Calculated properties

According to vdW-DF2, CO2 on unpassivated, bare Ni(111) (non-dissociative adsorption, θ = 1.20 nm⁻²) has a shortest bond from adsorbate C to surface Ni of 1.95 angstrom.